α-PbF2 [Pnma], +3.6% biaxial strain in the (001) plane by PBE0@PBE -> theoretical E_gap 6.34 eV [measured: unstrained PbF2 (phase not stated): band gap 5.8 eV (300 K)]